Simulation summary

- tetragonal ZnBa$_2$O$_2$Cl$_2$ (I4/mmm): r2SCAN mass per unit volume 5.16 g/cm³, signed distance to the hull of all other phases (positive above) 34 meV/atom, atomization energy per atom 4.52 eV atom⁻¹
- Td-niobium iridium tetratelluride: r²SCAN+rVV10 mass per unit volume 8.28 g/cm³, signed distance to the hull of all other phases (positive above) -25 meV/atom, atomization energy per atom 4.53 eV atom⁻¹, DOS at E$_F$ 0.17 per eV per atom
- tetragonal Ni$_5$Fe$_2$Si (P4/mmm): r2SCAN mass per unit volume 8.30 g/cm³, signed distance to the hull of all other phases (positive above) 33 meV/atom, atomization energy per atom 4.90 eV atom⁻¹, DOS at E$_F$ 0.55 per eV per atom
- AcAlGe (Imma): r2SCAN mass per unit volume 6.81 g/cm³, signed distance to the hull of all other phases (positive above) 62 meV/atom, atomization energy per atom 4.32 eV atom⁻¹, DOS at E$_F$ 0.27 per eV per atom
- tetragonal Re$_2$VSi$_2$ (P4/mmm): r2SCAN mass per unit volume 11.97 g/cm³, signed distance to the hull of all other phases (positive above) 61 meV/atom, atomization energy per atom 6.21 eV atom⁻¹, DOS at E$_F$ 0.48 per eV per atom
- cubic InAc$_3$N (Pm-3m): r²SCAN+rVV10 mass per unit volume 8.87 g/cm³, signed distance to the hull of all other phases (positive above) -89 meV/atom, atomization energy per atom 4.68 eV atom⁻¹, DOS at E$_F$ 0.39 per eV per atom
- TaCu3Po2Te2 (Cmm2): r²SCAN+D4 mass per unit volume 8.09 g/cm³, signed distance to the hull of all other phases (positive above) 4 meV/atom
- hexagonal Ni$_3$Th$_7$ (P6$_3$mc): PBE mass per unit volume 11.45 g/cm³, signed distance to the hull of all other phases (positive above) -19 meV/atom, atomization energy per atom 6.11 eV atom⁻¹, DOS at E$_F$ 1.21 per eV per atom
- O3-TiNaO$_2$ (R-3m): PBE mass per unit volume 3.97 g/cm³, signed distance to the hull of all other phases (positive above) 6 meV/atom, atomization energy per atom 5.59 eV atom⁻¹, DOS at E$_F$ 0.45 per eV per atom
- tetragonal Mo$_2$CaSi$_2$C (P4/mmm): PBE mass per unit volume 5.19 g/cm³, signed distance to the hull of all other phases (positive above) 69 meV/atom, atomization energy per atom 5.55 eV atom⁻¹, DOS at E$_F$ 0.48 per eV per atom
- NdNiAl4 (Cmcm): r2SCAN mass per unit volume 4.85 g/cm³, signed distance to the hull of all other phases (positive above) 5 meV/atom, DOS at E$_F$ 0.32 per eV per atom
- orthorhombic Ni$_2$YSi (Pnma): r2SCAN mass per unit volume 6.47 g/cm³, signed distance to the hull of all other phases (positive above) 1 meV/atom, atomization energy per atom 5.24 eV atom⁻¹, DOS at E$_F$ 0.46 per eV per atom
- cubic Pd$_3$MgB (Pm-3m): r2SCAN mass per unit volume 8.20 g/cm³, signed distance to the hull of all other phases (positive above) 87 meV/atom, atomization energy per atom 4.49 eV atom⁻¹, DOS at E$_F$ 0.62 per eV per atom
- Sr2La3H13 (C2): r2SCAN mass per unit volume 4.46 g/cm³, signed distance to the hull of all other phases (positive above) 6 meV/atom, atomization energy per atom 3.22 eV atom⁻¹
- trigonal Eu$_2$OF$_2$ (P-3m1): r2SCAN mass per unit volume 7.35 g/cm³, signed distance to the hull of all other phases (positive above) 79 meV/atom, atomization energy per atom 5.38 eV atom⁻¹
- orthorhombic potassium metasilicate (Cmcm): r2SCAN mass per unit volume 2.59 g/cm³, signed distance to the hull of all other phases (positive above) 15 meV/atom, atomization energy per atom 5.00 eV atom⁻¹; vs observed: K2SiO3 (phase not stated): density = 2.27 g/cm³